| Crystal | System | Functional | Remark | Initial-state contribution to the Hf 4f core-level shift relative to the mean line position inside defect-free amorphous HfO2 [eV] | Core-hole screening part of the hafnium 4f XPS peak shift from the mean position inside the defect-free amorphous HfO2 layer [eV] |
|---|---|---|---|---|---|
| amorphous HfO2 on amorphous InGaZn4O7 | Hf atom (bonded to 5 O at 1.96 to 2.32 Å and 1 N at 2.31 Å; bonded to the added N; 0.5 Å into the amorphous HfO2 from the interface) at an O vacancy with added N (charge +2; spin moment 1 μB; 0.6 Å into the amorphous HfO2 from the interface) in a stack | PBEsol ΔSCF on HSE06 geometries | atoms' shifts narrowly missed their lab check; one small model of the interface; includes a wider rearrangement of the stack; the frozen core made Hf's shifts 21% too large in test molecules | -0.11 | -0.03 |